Calculated properties

Compound	Symmetry	System	Theory	Remark	Overall reaction energy per atom removed [eV]
LaCl3(10-10)	-	reaction La* + 3 Cl* + 2 C2H6(g) → La vacancy + LaCl(C2H5)2(g) + 2 HCl(g) at a top La atom (originally bonded to 8 Cl), 1.96 nm² cell	ωB97M-V//r2SCAN+rVV10	r2SCAN+rVV10 missed its lab check on which materials etch	10.79
YF3(010) with an extra YF3 formula unit	-	reaction Y* + 3 F* + Sn(acac)2(g) → YF2(acac)(g) + SnF(acac)(g) at the added Y atom (originally bonded to 6 F), surface unit cell of 1.66 nm²	r2SCAN+rVV10	this method missed its lab check on which materials etch	2.44
MnCl2(10-14) facet	-	reaction Mn* + 2 Cl* + 2 H2O(g) → Mn vacancy + Mn(OH)2(g) + 2 HCl(g) at a top Mn atom (originally bonded to 5 Cl), surface unit cell of 1.58 nm²	r2SCAN+rVV10	this method missed its lab check on which materials etch	4.60
clean (111) surface of Cu2O	-	reaction Cu* + HCl(g) + NH3(g) → Cu vacancy holding 1 H + CuCl(NH3)(g) at a top Cu atom (originally bonded to 1 O), surface unit cell of 1.24 nm²	HSE06-D3(BJ)//r2SCAN+rVV10	not checked against measurements; its electronic state is in doubt	0.43
bulk PbF2 crystal	Fm-3m	etch reaction PbF2(s) + HCl(g) → PbFCl(g) + HF(g)	HSE06-D3(BJ)//r2SCAN+rVV10	only r2SCAN+rVV10 has a lab check's verdict	1.99
ZrF4 (β polymorph), (100) surface	-	reaction Zr* + 4 F* + H2O(g) → Zr vacancy + ZrF3(OH)(g) + HF(g) at a top Zr atom (originally bonded to 6 F), surface unit cell of 1.54 nm²	rev-vdW-DF2//r2SCAN+rVV10	r2SCAN+rVV10 missed its lab check on which materials etch	3.07
NiF2(110) facet	-	reaction Ni* + 2 F* + 2 Si(CH3)3(OCH3)(g) → Ni vacancy + Ni(OCH3)2(g) + 2 SiF(CH3)3(g) at a top Ni atom (originally bonded to 5 F), surface unit cell of 1.20 nm²	r2SCAN+rVV10	this method missed its lab check on which materials etch	4.81
HfF4(100) with one added HfF4 unit	-	reaction Hf* + 4 F* + 4 Zn(C2H5)2(g) → Hf(C2H5)4(g) + 4 ZnF(C2H5)(g) at the added Hf atom (originally bonded to 6 F), 1.52 nm² cell	ωB97M-V//r2SCAN+rVV10	r2SCAN+rVV10 missed its lab check on which materials etch	7.06
clean Sc2O3(111) surface of the bixbyite phase	-	reaction Sc* + 3 H(Me2amd)(g) → Sc vacancy holding 3 H + Sc(Me2amd)3(g) (Me2amd = N,N'-dimethylacetamidinate) at a top Sc atom (originally bonded to 5 O), surface unit cell of 1.67 nm²	ωB97M-V//r2SCAN+rVV10	r2SCAN+rVV10 missed its lab check on which materials etch	0.88
NiCl2(10-14) with an extra NiCl2 formula unit	-	reaction Ni* + 2 Cl* + THF(g) → NiCl2(THF)(g) at the added Ni atom (originally bonded to 4 Cl), surface unit cell of 1.44 nm²	HSE06-D3(BJ)//r2SCAN+rVV10	not checked against measurements	0.46
AgCl(100) facet	-	reaction Ag* + Cl* + H(Me2amd)(g) → Ag vacancy + Ag(Me2amd)(g) + HCl(g) (Me2amd = N,N'-dimethylacetamidinate) at a top Ag atom (originally bonded to 4 Cl), surface unit cell of 1.81 nm²	r2SCAN+rVV10	this method missed its lab check on which materials etch; the whole slab distorted, so it may not be the real surface	4.13
chlorinated monoclinic HfO2(-111) surface at a Cl coverage of 9.2 nm⁻²	-	reaction Hf* + 4 Cl* + NH3(g) → Hf vacancy + HfCl3(NH2)(g) + HCl(g) at a top Hf atom (originally bonded to 4 O and 3 Cl), surface unit cell of 1.31 nm²	ωB97M-V//r2SCAN+rVV10	r2SCAN+rVV10 missed its lab check on which materials etch; includes the strain of a crowded layer; may include a rearrangement of the surface	2.64
CaF2(111) facet	-	reaction Ca* + 2 F* + CO(g) → Ca vacancy + CaF2(CO)(g) at a top Ca atom (originally bonded to 7 F), surface unit cell of 1.52 nm²	ωB97M-V//r2SCAN+rVV10	not checked against measurements	6.34
bulk BaF2 crystal	Fm-3m	etch reaction BaF2(s) + HCl(g) → BaFCl(g) + HF(g)	rev-vdW-DF2//r2SCAN+rVV10	only r2SCAN+rVV10 has a lab check's verdict	3.49
bulk NiO crystal	Fm-3m	etch reaction NiO(s) + 2 HCl(g) + pyridine(g) → NiCl2(py)(g) + H2O(g) (py = pyridine)	rev-vdW-DF2//r2SCAN+rVV10	only r2SCAN+rVV10 has a lab check's verdict	-0.69
bulk SrF2 crystal	Fm-3m	etch reaction SrF2(s) + 2 PEt3(g) → SrF2(PEt3)2(g)	rev-vdW-DF2//r2SCAN+rVV10	only r2SCAN+rVV10 has a lab check's verdict	2.76